Calculated properties

TlInF3 [C2/m], (010) surface, 8.7 Å film by DFT (PBEsol) -> ionization potential 5.6 eV